crystal  system  functional  remark  base-10 logarithm of the reactive sticking coefficient, 250 °C
amorphous Si3N4 surface with 4.3 NH2 nm⁻² and 4.3 NH nm⁻²  reaction N-H* + Mo(NMe2)4 → N-Mo(NMe2)3* + HNMe2 (Mo(NMe2)4 = tetrakis(dimethylamido)molybdenum), lateral cell area 1.16 nm², under 10 Pa of gas  transition-state theory on rev-vdW-DF2//r2SCAN+rVV10  this method missed its lab check on sticking probabilities; its edge-sharing tetrahedra may be unusually reactive; one patch of a glass that a learned potential made; the slab has a lower form  -7.2
TiN (100), bare  reaction Ru(tmm)(CO)3 → Ru(tmm)(CO)2* + CO* (Ru(tmm)(CO)3 = tricarbonyl(trimethylenemethane)ruthenium) at a full inhibitor layer of CF3COOH (bound by CF3COOH → C2O2F3* + ½ H2; 5.6 per nm²), lateral cell area 1.78 nm², under 10 Pa of gas  transition-state theory on r2SCAN+rVV10  not checked against measurements; from a constrained structure, not a true saddle; with estimated vibrations  -58.4
bare W(110)  reaction Mo(C6H6)2 → C12H11Mo* + H* (by C-H scission) at a full inhibitor layer of bis(dimethylamino)dimethylsilane (bound by SiMe2(NMe2)2 → SiC4H12N* + C2H6N*; 1.3 per nm²), less one molecule per cell,, 1.48 nm² cell, gas at 10 Pa  transition-state theory on optB88-vdW//r2SCAN+rVV10  not checked against measurements; a structure isn't fully relaxed; with estimated vibrations  0.0
bare Mo(110)  reaction Mo(PhEt)2 → C16H19Mo* + H* (by C-H scission; Mo(PhEt)2 = bis(ethylbenzene)molybdenum) at a full inhibitor layer of aniline (bound by aniline → C6H6N* + ½ H2; 2.6 per nm²), less one molecule per cell,, 1.54 nm² cell, gas at 10 Pa  transition-state theory on r2SCAN+rVV10  not checked against measurements; a spectator ligand has slipped on or left its metal; a structure isn't fully relaxed; with estimated vibrations  0.0